Compound & Space group & Method & Linear birefringence & n \\
\hline
Hg3GeI2 & Cmce & r²SCAN, of the electrons alone, at long wavelengths & 0.255 & 2.682 \\
CaCdO2 & P4/mmm & r²SCANh, of the electrons alone, at long wavelengths & 0.006 & 2.079 \\
ordered Mg0.2Zn0.8O & P3m1 & r²SCANh, of the electrons alone, at long wavelengths & 0.003 & 1.905 \\
BiNiO(AsO4) & P-1 & HSE06, on the structure from r²SCAN+U, of the electrons alone, at long wavelengths & 0.095 & 2.031 \\
Cs3IO5 & P4/nmm & r²SCANh, of the electrons alone, at long wavelengths & 0.062 & 1.682 \\
ZrSn2O6 & P42/mnm & r²SCAN, of the electrons alone, at long wavelengths & 0.118 & 2.062 \\
Ca2BiScO6 & P21/c & r²SCAN, of the electrons alone, at long wavelengths & 0.023 & 2.107 \\
ordered In1.5Ga0.5O3 & R-3 & r²SCAN, of the electrons alone, at long wavelengths & 0.030 & 2.058 \\
ZnInGaTe4 & I-4 & r²SCANh, of the electrons alone, at long wavelengths & 0.017 & 2.868 \\
cadmium pyrovanadate & C2/m & HSE06, of the electrons alone, at long wavelengths & 0.028 & 1.969 \\
Ag2BeSiTe4 & I-4 & r²SCANh, of the electrons alone, at long wavelengths & 0.034 & 2.870 \\
Na3AgSn2O6 & C2/m & r²SCANh, of the electrons alone, at long wavelengths & 0.219 & 1.863 \\
SrMnSeO6 & P312 & HSE06, on the structure from r²SCAN+U, of the electrons alone, at long wavelengths & 0.368 & 1.986 \\
Zn2WO4 & C2/c & r²SCAN+U, of the electrons alone, at long wavelengths & 0.266 & 2.516 \\
Ba2OTe & P4/nmm & HSEsol, of the electrons alone, at long wavelengths & 0.177 & 2.088 \\
Y3InO6 & Ia-3 & r²SCAN0, of the electrons alone, at long wavelengths & 0.000 & 1.872 \\